Calculated properties

Calculations on the reaction Hf(OiPr)4 → C12H27HfO4* + H* (by C-H scission; Hf(OiPr)4 = tetraisopropoxohafnium) at a full inhibitor layer of butanethiol (bound by BuSH → C4H9S* + ½ H2; 6.1 per nm²), less one molecule per cell, on bare W(110) (1.48 nm² cell) with optB88-vdW//r2SCAN+rVV10 (remark: not checked against measurements; the reference layer relaxed to a lower form) yield an ETS relative to the separated reactants of 0.50 eV, an activation energy from the adsorbed state of 1.55 eV, an inhibitor-induced shift in transition-state energy (inhibited minus uninhibited surface, each at its best site) of 3.36 eV and a ΔE, separated reactants → adsorbed products of 0.04 eV.
With r2SCAN+rVV10, we obtain for tetrakis(dimethylamido)hafnium adsorbed on a full inhibitor layer of p-toluidine (bound by toluidine → C7H8N* + ½ H2; 1.9 per nm²), less one molecule per cell, on clean Ru(0001) surface (1.57 nm² surface unit cell) a minimum interatomic distance between N of the adsorbed molecule and Ru of the substrate surface of 2.19 Å, a minimum interatomic distance between Hf of the adsorbed molecule and Ru of the substrate surface of 2.98 Å, a precursor Hf height above the top non-hydrogen atom of the undisturbed layer of -0.1 Å and an adsorbate net charge from Bader analysis of 0.05 e.
With r2SCAN+rVV10, we obtain for H2 adsorbed on amorphous SiO2 with 4.1 OH per nm², carrying the product of O-H* + Mo(MeCp)(CO)2(NO) → O-Mo(CO)2(NO)* + MeCpH (1.45 nm² surface unit cell) (remark: not checked against measurements; one patch of a glass that a learned potential made; the slab has a lower form) a ΔE_ads for the molecularly adsorbed state (negative = stable) of -0.31 eV.
With transition-state theory on rev-vdW-DF2//r2SCAN+rVV10, we obtain for the reaction Mo(CO)6 → Mo(CO)5* + CO* at a full inhibitor layer of (dimethylamino)dimethyl(octyl)silane (bound by SiMe2(nOct)(NMe2) → SiC12H28N* + ½ H2; 1.1 per nm²) on bare TiN(100) (1.78 nm² cell, gas at 10 Pa) (remark: not checked against measurements; from a constrained structure, not a true saddle; its electronic state is in doubt; with estimated vibrations) a log10 of the rate constant of the reverse reaction in s⁻¹ at 250 °C of 12.4.
With transition-state theory on r2SCAN+rVV10, we obtain for the reaction RuCp2 → Ru(C5H5)* + C5H5* (RuCp2 = bis(cyclopentadienyl)ruthenium) on amorphous MoO3, OH coverage 4.1 nm⁻² (native MoOx model) (cell footprint 1.46 nm², gas pressure set to 10 Pa) (remark: this method missed its lab check on sticking probabilities; a higher saddle may lie on the way; a lower path may exist; a structure isn't fully relaxed; an electron probably moves on adsorption; one patch of a glass that a learned potential made; the adsorbed molecule is an ion; the path was followed in a higher electronic state; the saddle covers only part of the step; with estimated vibrations) a log10 of the pre-exponential factor for the reaction from the adsorbed state in s⁻¹ at 250 °C of 11.7 and a log k (base 10, k in s⁻¹) for the surface reaction from the adsorbed state at 250 °C of -16.2.
With optB88-vdW//r2SCAN+rVV10, we obtain for the reaction O-H* + Mo(NtBu)2(NMe2)2 → O-Mo(NtBu)2(NMe2)* + HNMe2 (Mo(NtBu)2(NMe2)2 = bis(tert-butylimido)bis(dimethylamido)molybdenum) on wurtzite CoO(0001) with 5.7 bridging OH per nm² (a model of cobalt's native oxide) (1.40 nm² cell) (remark: r2SCAN+rVV10 missed its lab check on barriers; this method nearly closes the oxide's gap) an activation energy from the adsorbed state of 0.23 eV and an ETS relative to the separated reactants of -1.58 eV.
With transition-state theory on HSE06-D3(BJ)//r2SCAN+rVV10, we obtain for H2O adsorbed on a full inhibitor layer of CF3COOH (bound by CF3COOH + OH* → C2O2F3* + H2O; 4.2 per nm²) on amorphous HfO2 with 6.7 OH per nm² (1.19 nm² cell) (remark: r2SCAN+rVV10 missed its lab check on layers' densities and losses; one patch of a glass that a learned potential made) a kB T² d ln k_des/dT for molecular desorption at 250 °C of 1.02 eV, a log10 of the molecular desorption rate constant in s⁻¹ at 150 °C of 4.4, a log10 of the molecular desorption rate constant in s⁻¹ at 250 °C of 6.7, a log10 of the molecular desorption rate constant in s⁻¹ at 350 °C of 8.3 and a log10 of the molecular desorption rate constant in s⁻¹ at 450 °C of 9.4.
With transition-state theory on optB88-vdW//r2SCAN+rVV10, we obtain for the reaction MoCl5 → MoCl4* + Cl* on amorphous Al2O3 with 7.2 F per nm² (1.11 nm² cell, gas at 10 Pa) (remark: r2SCAN+rVV10 missed its lab check on sticking probabilities; includes a rearrangement of the surface; one patch of a glass that a learned potential made; the adsorbed molecule has a nearly broken bond; the product can fall back, so it assumes a further step that takes 1 s; the saddle may be that of another motion; the slab has a lower form; with estimated vibrations) a log10(r_net / s⁻¹) per site at 150 °C, competing reactions neglected of -7.4, a log10(r_net / s⁻¹) per site at 250 °C, competing reactions neglected of -6.2, a log10(r_net / s⁻¹) per site at 350 °C, competing reactions neglected of -6.8 and a log10(r_net / s⁻¹) per site at 450 °C, competing reactions neglected of -7.9.